Computed values

1. ReSrBa2O6 (space group I4/m): PBEsol formation energy -2.5 eV atom⁻¹
2. ZrFe4SiGe (space group Cmmm): r2SCAN (remark: doubtful) formation energy -0.3 eV atom⁻¹
3. InCu2BaSeS3 (space group Cm): PBEsol formation energy -0.8 eV atom⁻¹
4. CaLa2Ag2Al7 (space group R3m): r2SCAN-L (remark: doubtful: it includes the strain energy of another functional's geometry) formation energy -0.4 eV atom⁻¹
5. Au6Ba2Ge3 (space group P-62m): HSE06 (remark: doubtful: it includes the strain energy of another functional's geometry) formation energy -0.4 eV atom⁻¹
6. LaPTe (space group Pnma): optPBE-vdW (remark: doubtful: it includes the strain energy of another functional's geometry) formation energy -1.3 eV atom⁻¹
7. Al2In2CaSrTeSe7 (space group P1): HSE06 formation energy -1.2 eV atom⁻¹
8. Au7Pd (space group Fm-3m): WC formation energy 0.0 eV atom⁻¹